According to RPBE//r2SCAN+rVV10, F-adsorbed Si(100) (θ = 5.1 F/nm², clean starting surface: p(2×2), buckled dimers) (in-plane supercell area: 1.18 nm2) (remark: r2SCAN+rVV10 missed its lab check on level shifts) has a shift of the vacuum level from the unmodified surface (against the potential deep in the slab) of 0.89 eV.
According to rev-vdW-DF2//r2SCAN+rVV10, HF-adsorbed a-InGaZnO4 (7.7 HF/nm², initially bare surface) (in-plane supercell area: 1.16 nm2) (remark: a rebuilt layer, which a real surface needn't reach; one patch of a glass that a learned potential made) has a shift of the vacuum level from the unmodified surface (against the potential deep in the slab) of -0.34 eV.
According to rev-vdW-DF2//r2SCAN+rVV10, initially clean Ge(100)-p(2×2) with buckled dimers after adsorption of 3.1 HCl molecules per nm² (in-plane supercell area: 1.28 nm2) (remark: r2SCAN+rVV10 missed its lab check on level shifts) has a shift of the vacuum level from the unmodified surface (against the potential deep in the slab) of 0.92 eV.
At the r2SCAN+rVV10 level, Si0.5Ge0.5(100)-(2×1), with one H on each dimer atom, after replacing 0.8 H per nm² by Br (1.23 nm² cell) (remark: one random arrangement of the alloy; this method missed its lab check on level shifts) shows a shift of the vacuum level from the unmodified surface (against the potential deep in the slab) of 0.19 eV.
At the r2SCAN+rVV10 level, (10-10)-oriented β-Si3N4 whose initially bare surface has lost 2 N and gained 3 O at each of 3.0 sites per nm² (in-plane supercell area: 1.32 nm2) (remark: a rebuilt layer, which a real surface needn't reach; this coverage is unstable against its neighbours, or a lower structure was missed) shows a shift of the vacuum level from the unmodified surface (against the potential deep in the slab) of -0.26 eV.
According to HSE06//r2SCAN+rVV10, initially bare m-ZrO2(-111) after adsorption of 6.8 HCl/nm² (in-plane supercell area: 1.33 nm2) (remark: a rebuilt layer, which a real surface needn't reach) has a shift of the vacuum level from the unmodified surface (against the potential deep in the slab) of 1.67 eV.
At the HSE06//r2SCAN+rVV10 level, anatase TiO2(101) with 7.8 HCl per nm² adsorbed on the clean surface (in-plane supercell area: 1.16 nm2) shows a shift of the vacuum level from the unmodified surface (against the potential deep in the slab) of 0.98 eV.
At the r2SCAN+rVV10 level, the initially bare surface of amorphous HfO2 with sulfur replacing 10.0 oxygen atoms per square nanometer (in-plane supercell area: 1.20 nm2) (remark: a rebuilt layer, which a real surface needn't reach; one patch of a glass that a learned potential made; the slab may be too thin) shows a shift of the vacuum level from the unmodified surface (against the potential deep in the slab) of 1.49 eV.
At the rev-vdW-DF2//r2SCAN+rVV10 level, a reorganized amorphous SiO2 surface with fluorine after HF adsorption to a coverage of 5.5 nm⁻² (in-plane supercell area: 1.45 nm2) (remark: a rebuilt layer, which a real surface needn't reach; one patch of a glass that a learned potential made) shows a shift of the vacuum level from the unmodified surface (against the potential deep in the slab) of -0.19 eV.
At the rev-vdW-DF2//r2SCAN+rVV10 level, HF-adsorbed a-Al2O3 (0.9 HF/nm², initially bare surface) (in-plane supercell area: 1.11 nm2) (remark: a rebuilt layer, which a real surface needn't reach; one patch of a glass that a learned potential made) shows a shift of the vacuum level from the unmodified surface (against the potential deep in the slab) of 0.22 eV.
At the RPBE//r2SCAN+rVV10 level, AlN(10-10), with one OH on each top Al and one H on each top N, after adsorbing 1.1 HF per nm² (in-plane supercell area: 0.93 nm2) (remark: a rebuilt layer, which a real surface needn't reach; the starting surface has a lower form) shows a shift of the vacuum level from the unmodified surface (against the potential deep in the slab) of -0.85 eV.
At the HSE06//r2SCAN+rVV10 level, HCl-treated ZnO(10-10) (wurtzite, bare before treatment, 0.7 molecules adsorbed per nm²) (in-plane supercell area: 1.34 nm2) shows a shift of the vacuum level from the unmodified surface (against the potential deep in the slab) of 0.14 eV.